## La3FeAl3Si2 [P31m], neutral La vacancy, 27-atom cell
optB86b-vdW results
DOS near EF (about ±0.4 eV): 0.680 states/eV per atom
spin polarization around the Fermi energy: -23.88 %
net spin magnetisation per cell: 2.829 μB
maximum spin magnetic moment on a single atom: 1.824 μB